{"compound": "Ni2Pd4Sn3", "space_group": "Amm2, orthorhombic", "method": "MACE-MPA-0 (machine-learned potential)", "Debye temperature (elastic) [K]": 250.4}
{"compound": "SnSiGe2O8", "space_group": "C2", "method": "MACE-MPA-0 (machine-learned potential)", "Debye temperature (elastic) [K]": 320.6}
{"compound": "GeMg4Si", "space_group": "P4/mmm, tetragonal", "method": "PET-MAD-S 1.6 (machine-learned potential)", "Debye temperature (elastic) [K]": 509.3}
{"compound": "Cd2GeO6Sn", "space_group": "R3, rhombohedral", "method": "PBEsol", "Debye temperature (elastic) [K]": 482.8}
{"compound": "GaInO6Sc2", "space_group": "R3, rhombohedral", "method": "MACE-MPA-0 (machine-learned potential)", "Debye temperature (elastic) [K]": 545.9}
{"compound": "Mg4SnGeSi2O12", "space_group": "P1", "method": "SevenNet-l3i5 (machine-learned potential)", "Debye temperature (elastic) [K]": 467.8}
{"compound": "Cd4Mg4Se3Te5", "space_group": "Pm, monoclinic", "method": "PET-OMat-S (machine-learned potential)", "Debye temperature (elastic) [K]": 180.8}
{"compound": "NbMoS4", "space_group": "Pmn21", "method": "PET-MAD-S 1.6 (machine-learned potential)", "Debye temperature (elastic) [K]": 469.9}
{"compound": "AsB2Sb", "space_group": "P-4m2, tetragonal", "method": "r²SCAN+D3(BJ)", "Debye temperature (elastic) [K]": 571.0}
{"compound": "Cd3HgTe4", "space_group": "P-43m, cubic", "method": "Stillinger-Weber (force field)", "Debye temperature (elastic) [K]": 174.5}
{"compound": "GeSi3Sn2", "space_group": "Imm2, orthorhombic", "method": "MACE-MPA-0 (machine-learned potential)", "Debye temperature (elastic) [K]": 273.2}
{"compound": "In3N4Sc", "space_group": "Pm-3m, cubic", "method": "PET-OMAD-S (machine-learned potential)", "Debye temperature (elastic) [K]": 542.5}